With GGA-PBEsol, we obtain for the band of the O-H stretch of weakly hydrogen-bonded OH2 bonded to Y (one mode per cell) at the reacting site after the step Y-O-H* + HfCl4 → Y-O-HfCl3* + HCl (earlier: YCp3 binds at O-H and loses Cp as CpH, then H2O replaces the grafted group's Cp with OH, releasing CpH (twice)) on OH-terminated α-cristobalite SiO2(101) with 4.9 single Si-OH groups per nm² (cell covering 1.6 square nanometres) (remark: not checked against measurements; another conformer than in r2SCAN+rVV10; one OH had gained or lost an atom beforehand, which the equation doesn't show; the product may have lower forms; rough, from few k-points) an infrared intensity (per cell, summed over both in-plane directions) of 430 km/mol.

Calculations on the band of the bend of NH bonded to three Al (the 2nd highest in wavenumber of 4 such; one mode per cell) at the reacting site before the step N-H* + N-Hf(NH2)3* → (N)2Hf(NH2)2* + NH3 (earlier: HfCl4 binds at N-H and loses Cl as HCl, then NH3 replaces the grafted group's Cl with NH2, releasing HCl (three times)) on saturated AlN(10-10) with one Al–NH2 bond per topmost Al and one N–H bond per topmost N (cell covering 0.9 square nanometres) with GGA-PBEsol (remark: not checked against measurements; another conformer than in r2SCAN+rVV10; rough, from few k-points) yield an infrared intensity (per cell, summed over both in-plane directions) of 520 km/mol.

Calculations on the band of the antisymmetric Ru-C stretch of CH bonded to two C and Ru (mixed with the skeletal bend at CH bonded to two C and Ru; 2 modes per cell) at the reacting site after the step RuCp2 → Ru(C5H5)* + C5H5* on Ru(0001) covered by a quarter monolayer of hcp-hollow O in a (2×2) structure (cell covering 1.0 square nanometres) with r²SCAN+rVV10 (remark: not checked against measurements; the product may have lower forms) yield an infrared intensity (per cell, field normal to the surface) of 0.2 km/mol.

With rev-vdW-DF2, we obtain for the band of the wag of CH2 bonded to two C (mixed with the bend of CH bonded to two C and Ru; the higher in wavenumber of 2 such; one mode per cell) at the reacting site after the step Ru(chd)(CO)3 → Ru(chd)(CO)2* + CO (chd = 1,3-cyclohexadiene) on β-Si3N4(0001) surface terminated with 6.0 NH2 and 6.0 NH per nm² (cell covering 1.5 square nanometres) (remark: not checked against measurements; the product may have lower forms) an infrared intensity (per cell, field normal to the surface) of 0.0 km/mol.

Calculations on the band of the rock of GeH3 bonded to Ge (mixed with the rock of GeH3 bonded to Si; 2 modes per cell) at the reacting site after the step Ge2H6(g) → GeH3* + GeH3* (at neighbouring atoms of two dimers in one row (bare Si and bare Ge)) on Si (001) (2×1 phase, H-capped elsewhere) (cell covering 2.4 square nanometres) with r²SCAN+rVV10 (remark: not checked against measurements; the product may have lower forms) yield an infrared intensity (per cell, field normal to the surface) of 1.4 km/mol.

Calculations on the band of the rock of CH3 bonded to Si and W (mixed with the rock of CH3 bonded to Si; the higher in wavenumber of 2 such; one mode per cell) at the reacting site after the step SiMe3(NMe2) → SiMe3* + NMe2* on pristine W(110) (cell covering 1.1 square nanometres) with rev-vdW-DF2 (remark: not checked against measurements; the product may have lower forms) yield an infrared intensity (per cell, field normal to the surface) of 20 km/mol.

With rev-vdW-DF2, we obtain for the band of the umbrella of CH3 bonded to three Mo (mixed with the antisymmetric deformation of CH3 bonded to three Mo; one mode per cell) at the reacting site after the step NMe2* → NMe* + CH3* (earlier: NMe2 is adsorbed alone) on bare Mo(110) (1.1 nm² cell) (remark: not checked against measurements; the product may have lower forms) an infrared intensity (per cell, field normal to the surface) of 14 km/mol.

Calculations on the band of the rock of CH3 bonded to Si (mixed with the antisymmetric Si-C stretch of CH3 bonded to Si; the 3rd highest in wavenumber of 4 such; one mode per cell) at the reacting site after the step SiMe3Cl → SiMe3* + Cl* on adsorbate-free α-Al2O3(0001) (cell covering 1.4 square nanometres) with rev-vdW-DF2 (remark: not checked against measurements; other bonds also changed, which the equation doesn't show; the product may have lower forms) yield an infrared intensity (per cell, field normal to the surface) of 68 km/mol.

Calculations on the band of the rock of CH3 bonded to Si (the highest in wavenumber of 3 such; 3 modes per cell) at the reacting site after the step O-H* + SiMe3(NMe2) → O-SiMe3* + HNMe2 on hydroxylated bixbyite-type Y2O3(111) (3.1 bridging OH nm⁻²) (cell covering 1.9 square nanometres) with GGA-PBEsol (remark: not checked against measurements; the product may have lower forms) yield an infrared intensity (per cell, field normal to the surface) of 14 km/mol.

With GGA-PBEsol, we obtain for the band of the O-H stretch of hydrogen-bonded OH bonded to Si (one mode per cell) at the reacting site after the step O-SiH3* + H2O → O-SiH2(OH)* + H2 (earlier: SiH3(NiPr2) binds at O-H and loses NiPr2 as HNiPr2) on amorphous InGaZnO4 with 6.9 OH per nm² (1.2 nm² cell) (remark: not checked against measurements; one small patch, and a learned potential made the glass; the product may have lower forms) an infrared intensity (per cell, field normal to the surface) of 18 km/mol.